Computed values

* OH-terminated amorphous Al₂O₃ (7.2 OH nm⁻²), reaction O-H* + Mo(PhEt)2 → O-Mo(PhEt)(PhEt·H)* (Mo(PhEt)2 = bis(ethylbenzene)molybdenum) at a full inhibitor layer of (dimethylamino)trimethylsilane (bound by SiMe3(NMe2) + H* → SiC3H9* + C2H7N; 2.7 per nm²), 1.11 nm² cell: HSE06-D3(BJ)//r2SCAN+rVV10 (remark: not checked against measurements; a spectator ligand has slipped on or left its metal; one patch of a glass that a learned potential made; the slab has a lower form) ΔETS (vs. separated reactants) 3.61 eV, shift of the transition-state energy by the inhibitor, inhibited less uninhibited surface, each at its best site 3.25 eV, energy of the adsorbed products relative to the separated reactants 2.53 eV
* amorphous SiO2 with 1.4 free OH per nm², etch step (*O)3SiF + HF(g) → (*O)2SiF2 + *OH (HF breaking the Si-O back bond, with a neighbouring group of the surface as the proton's relay), at the Si that starts bonded to F at 1.58, O at 1.62, O at 1.64 and O at 1.66 Å, whose 1.62 Å bond breaks, 1.45 nm² cell: transition-state theory on HSE06-D3(BJ)//r2SCAN+rVV10 (remark: r2SCAN+rVV10 missed its lab check on barriers; one patch of a glass that a learned potential made; one site of one small amorphous model; the surface is metastable, as it has a lower form) log base 10 of the number of barrier crossings per second per open site from the gas at 25 °C and 1 Torr -18.7, log base 10 of the number of barrier crossings per second per open site from the gas at 250 °C and 1 Torr -9.6, log base 10 of the number of barrier crossings per second per open site from the gas at 600 °C and 1 Torr -4.7, log₁₀ of the surface reaction rate constant k (s⁻¹) from the adsorbed state at 25 °C -14.8, log₁₀ of the surface reaction rate constant k (s⁻¹) from the adsorbed state at 250 °C -3.3, log₁₀ of the surface reaction rate constant k (s⁻¹) from the adsorbed state at 600 °C 2.8
* a-Ga-Zn-O (cation ratio Ga:Zn = 2:1), Ga atom (bonded to 4 O at 1.79 to 1.91 Å), defect-free, quenched sample 1: r2SCAN with semicore states (remark: such values missed their lab check; a learned potential made the glass) nuclear quadrupole coupling constant C_Q of ⁷¹Ga 25.4 MHz
* clean W(110) surface, C atom (in C4H10Ga; bonded to 3 H and C; C-C 1.52 Å) of reacted GaEt3 (split into C4H10Ga (on W) and C2H5 (on W)), coverage 0.88 per nm²: r2SCAN ΔSCF on r2SCAN+rVV10 geometries (remark: not checked against measurements; other products may be lower) ΔBE (C 1s, adsorbate-free surface WF added) vs. C bonded to 3 H and C in TEGa gas -0.77 eV, initial-state part of the C 1s shift (relative to C bonded to 3 H and C in gaseous GaEt3, after adding the adsorbate-free surface's work function) 1.35 eV, final-state (screening) part of the C 1s shift (relative to C bonded to 3 H and C in gaseous GaEt3, after adding the adsorbate-free surface's work function) -2.12 eV
* clean Ru(0001) surface, surface Ru atom (bonded to 9 Ru, and to Cl of the adsorbate; level with the adsorbate-free surface's top heavy atom; one of 7 alike) beside reacted Si2Cl6 (split into ClSi (on Ru), 3 × Cl (on Ru) and Cl2Si (on Ru)), coverage 0.99 per nm²: PBEsol ΔSCF on r2SCAN+rVV10 geometries (remark: its lab check passed, but had no case like this; other products may be lower) Fermi-referenced Ru 3d5/2 XPS binding energy calibrated to a single measured peak 279.74 eV, Ru 3d5/2 chemical shift referenced to the substrate's own Ru 3d5/2 line -0.25 eV
* bare anatase TiO2(101), ordered monolayer of the phosphonic acid C11H25O3P (R-PO(OH)2 → RPO3H* + H*, R = undecyl, H* on a surface anion), 5.17 molecules per nm², 2 per cell: r2SCAN+rVV10 on rev-vdW-DF2 geometries (remark: not checked against measurements; protons moved, so the layer isn't quite the equation's product) per-molecule reaction energy ΔEr (from the uncoated surface and gaseous reactant, ΔEr < 0 favorable) -2.94 eV
* Mg-Zr co-doped wurtzite GaN with 8.33% Mg and 8.33% Zr on the cation sites, (0001) film at -2% biaxial strain, one quasi-random Ga40Mg4Zr4N48 cell: PBEsol (remark: not checked against measurements) √(C33^D/ρ) 7.68 km/s
* melt-quenched Ta₃SiN₂ film of about 10 Å thickness between two fcc Rh(111) crystals, the lowest in energy of 3 small samples, listed from the bottom up, close-packed rows parallel, the two leads aligned: r2SCAN (remark: this method missed its lab check; a learned potential made the glass; the parted faces rebuild) relaxed work of separation at the weakest unrelaxed cut 3.44 J/m2
* cubic Rb₂SbBr₆ [Fm3̄m], r2SCAN structure: r2SCAN + spin-orbit coupling + Boltzmann transport with a constant mean free path (remark: the same calculation in r2SCAN missed its lab check; without dispersion, so weakly bound layers or chains may lie too far apart) 295 K ordinary Hall coeff. (low field, − for electrons, + for holes) -5.94 ×10⁻¹⁰ m³/C
* t-Hf₀.₅Zr₀.₅O₂ (001) slab in vacuum (P42/nmc, 2 cation layers), indexed on a 3.6 × 3.6 × 5.2 Å cell, Hf and Zr in alternate planes, in-plane lattice relaxed, with areas as cut, bare, held to its symmetry: HSE06 on r2SCAN+rVV10 geometries (remark: not checked against measurements; keeps its phase only while its symmetry is held; the k-mesh can miss a band edge) Eea relative to the bulk conduction-band edge (mean of both sides) 2.80 eV
* HfO₂:Ce (Pca2₁, Ce on 12.5% of cation sites), stress-free, one quasi-random Hf28Ce4O64 cell, uniform polarization reversal through the tetragonal structure: PBEsol (remark: not checked against measurements) energy barrier to polarisation reversal, ΔEb 53.4 meV per formula unit, E_reversed − E_initial (dopants fixed in place) 3.2 meV per formula unit, ferroelectric polarization Ps along c, half of the total reversal 2P_s 48.8 μC/cm2
* arsenic-doped Si₃Ge (P-4m2) containing 2.5×10²⁰ cm⁻³ of substitutional As_Ge (2.08% of that sublattice), ordered alloy, periodic array of neutral dopants, at the undoped r2SCAN lattice, no spin-orbit coupling: LAK on r2SCAN geometries (remark: the same calculation in HSE06 missed its lab check) calculated electron-induced band gap change in the pristine host (jellium model, equal carrier density) 0.002 eV